DFT results

two-atom system of uncharged B and Xe in free space, lowest-energy state found, classical scattering from the repulsive branch, as a function of c.m. collision energy by scalar-relativistic LDA (remark: not checked against measurements) → MTCS at 100 eV 3.06 Å², MTCS at 300 eV 1.62 Å², MTCS at 1000 eV 0.731 Å², MTCS at 3000 eV 0.305 Å²
an isolated pair of neutral Fe and Cu atoms, lowest electronic state found, classical scattering by the repulsive part of the potential, by centre-of-mass energy by scalar-relativistic r²SCAN (remark: not checked against measurements) → MTCS at 100 eV 3.26 Å², MTCS at 300 eV 2.01 Å², MTCS at 1000 eV 1.07 Å², MTCS at 3000 eV 0.566 Å²
an isolated pair of neutral He and Ni atoms, lowest electronic state found, classical scattering by the repulsive part of the potential, by centre-of-mass energy by scalar-relativistic PBE0 (remark: not checked against measurements) → MTCS at 100 eV 1.11 Å², MTCS at 300 eV 0.545 Å², MTCS at 1000 eV 0.222 Å², MTCS at 3000 eV 0.0792 Å²
system of two uncharged Li atoms in free space, lowest-energy state found, classical scattering from the repulsive branch, as a function of c.m. collision energy by scalar-relativistic Hartree-Fock (remark: not checked against measurements) → MTCS at 100 eV 0.615 Å², MTCS at 300 eV 0.215 Å², MTCS at 1000 eV 0.0493 Å²
two-atom system of uncharged Li and Mo in free space, lowest-energy state found, classical scattering from the repulsive branch, as a function of c.m. collision energy by scalar-relativistic Hartree-Fock (remark: not checked against measurements) → MTCS at 100 eV 2.03 Å², MTCS at 300 eV 1.03 Å², MTCS at 1000 eV 0.443 Å², MTCS at 3000 eV 0.167 Å²
two-atom system of uncharged Be and Y in free space, lowest-energy state found, classical scattering from the repulsive branch, as a function of c.m. collision energy by scalar-relativistic LDA (remark: not checked against measurements) → MTCS at 100 eV 2.32 Å², MTCS at 300 eV 1.21 Å², MTCS at 1000 eV 0.520 Å², MTCS at 3000 eV 0.203 Å²
an isolated pair of neutral Ga and Y atoms, lowest electronic state found, classical scattering by the repulsive part of the potential, by centre-of-mass energy by scalar-relativistic r²SCAN (remark: not checked against measurements) → MTCS at 100 eV 4.27 Å², MTCS at 300 eV 2.59 Å², MTCS at 1000 eV 1.42 Å², MTCS at 3000 eV 0.752 Å²
an isolated pair of neutral Mo and Tc atoms, lowest electronic state found, classical scattering by the repulsive part of the potential, by centre-of-mass energy by scalar-relativistic r²SCAN (remark: not checked against measurements) → MTCS at 100 eV 4.34 Å², MTCS at 300 eV 2.96 Å², MTCS at 1000 eV 1.75 Å², MTCS at 3000 eV 0.930 Å²
two-atom system of uncharged Be and Ne in free space, lowest-energy state found, classical scattering from the repulsive branch, as a function of c.m. collision energy by scalar-relativistic ωB97M-V (remark: not checked against measurements) → MTCS at 100 eV 1.24 Å², MTCS at 300 eV 0.607 Å², MTCS at 1000 eV 0.199 Å², MTCS at 3000 eV 0.0628 Å²
two-atom system of uncharged K and Rh in free space, lowest-energy state found, classical scattering from the repulsive branch, as a function of c.m. collision energy by scalar-relativistic PBE0 (remark: not checked against measurements) → MTCS at 100 eV 3.81 Å², MTCS at 300 eV 2.39 Å², MTCS at 1000 eV 1.31 Å², MTCS at 3000 eV 0.647 Å²
two-atom system of uncharged He and F in free space, lowest-energy state found, classical scattering from the repulsive branch, as a function of c.m. collision energy by scalar-relativistic MP2 (remark: not checked against measurements) → MTCS at 100 eV 0.593 Å², MTCS at 300 eV 0.272 Å², MTCS at 1000 eV 0.0911 Å², MTCS at 3000 eV 0.0245 Å²
two-atom system of uncharged Al and S in free space, lowest-energy state found, classical scattering from the repulsive branch, as a function of c.m. collision energy by scalar-relativistic CCSD(T) (remark: not checked against measurements) → MTCS at 100 eV 2.87 Å², MTCS at 300 eV 1.51 Å², MTCS at 1000 eV 0.697 Å², MTCS at 3000 eV 0.280 Å²